Computed values

With DFT (PBEsol), we obtain for Mo at the Σ11 (113)[1$\bar{1}$0] symmetric tilt grain boundary in fcc Rh (solute coverage 1.19 atoms/nm²) (remark: the same calculation in r2SCAN missed its lab check; the solute's site lies off the boundary plane) a minimum segregation energy over all sites, relative to the most stable bulk Rh site (negative if bound) of -0.01 eV.